First-principles data

GaLa<sub>4</sub>Te<sub>3</sub> (P2/c) | DFT-r2SCAN | bandwidth of hyperbolic dispersion 0.00 eV | C* 11 | L* 60 | colour coordinate a* 5 | b* component in CIE L*a*b* color space 10 | lowest plasma energy E<sub>p</sub> over electric-field directions 2.39 eV
1T-niobium disulfide | DFT-r2SCAN | bandwidth of hyperbolic dispersion 0.00 eV | C* 20 | L* 68 | colour coordinate a* 4 | b* component in CIE L*a*b* color space 20 | lowest plasma energy E<sub>p</sub> over electric-field directions 2.72 eV